Calculated properties

Q: What does DFT-r2SCAN give for trigonal InW3O9 (space group P-3m1)?
A: The enthalpy of formation is -2.08 eV atom⁻¹.

Task: estimate the DFT-r2SCAN result for orthorhombic BaCu3Ga5 (space group Imm2).
Answer: enthalpy of formation -0.17 eV atom⁻¹